Simulation summary

We ran phonons alone in PBEsol, at 300 K, with spin-orbit coupling on Re₂Ta₂V (P4/mmm, tetragonal) and found that its resistivity due to phonon scattering at room temperature, calculated with spin-orbit interaction is 5.93 μΩ cm and its electron mean free path λ at room temperature (with SOC) is 28.9 nm.
When SiTeTi (P4/nmm, tetragonal) is calculated with phonons alone in PBEsol, at 300 K, with spin-orbit coupling, the resistivity due to phonon scattering at room temperature, calculated with spin-orbit interaction is 31.83 μΩ cm and the electron mean free path λ at room temperature (with SOC) is 20.2 nm.